Computed values

Within r2SCAN+rVV10, RuO4 adsorbed on a full inhibitor layer of hexanethiol (bound by HexSH → C6H13S* + ½ H2; 5.6 per nm²) on bare (100) face of TiN (1.78 nm² of surface per supercell) is found to have a d(O_mol···H_inh), shortest of 2.34 angstrom, a vertical distance of the precursor's Ru above the undisturbed layer's highest heavy atom of 2.1 angstrom and a q$_{Bader}$ of the adsorbed molecule of -0.36 e.